Compound  Symmetry  System  Method  Remark  Result
TaNi5  P-62m  -3% uniaxial strain along [0001]  DFT (PBEsol)  doubtful: the average over energy may be far from the value at the Fermi level itself, and can even change the other way  DOS within ~0.2 eV of EF 0.735 states/eV per atom
AgIn3P2Te2  No. 115  -  DFT (r2SCAN)  -  unit cell dimension a 4.325 Å; lattice parameter c 12.68 Å; volumetric mass density 5.388 g cm⁻³; mean nearest-neighbour distance 2.656 Å